First-principles data

* MnGaSn (I4mm), +1.5% biaxial strain parallel to (001): HSE06 hybrid DFT density of states within about 0.4 eV of the Fermi energy 0.403 states/eV per atom, maximum local spin moment 4.483 Bohr magnetons, energy difference ΔE with respect to the unstrained lattice 2.990 meV atom⁻¹, avg. in-plane stress (+ = tension) 1.372 GPa
* Ir₂Si (Fm3̄m): r2SCAN meta-GGA B_0 277 GPa
* TiS (P6₃/mmc): r2SCAN meta-GGA a-axis length 3.267 Å, unit-cell parameter c 6.416 Å, density 4.476 g/cm^3, average nearest-neighbour interatomic distance 2.476 Å, shortest S–neighbor distance in the first coordination shell 2.476 Å, maximum first-shell bond length around sulfur 2.476 Å; vs lab value: a = 3.31 Å (NiAs type), density 4.46 g/cm³
* KRbTl2O2 (Cm): r2SCAN meta-GGA (remark: without LO-TO splitting) highest Γ-point phonon frequency 371 cm^-1
* CsRbLi₂Te₂ (P4mm): DFT (PBEsol) low-frequency dielectric constant 8.7
* Ti₄BN₃ (Pm3̄m): LDA+SOC density of states within about 0.2 eV of the Fermi energy 0.370 states/eV per atom
* VWTaRu (F4̄3m): DFT-LDA B_0 281 GPa
* YHBrI (P6₃mc): r2SCAN+rVV10 calculated smallest direct gap 3.693 eV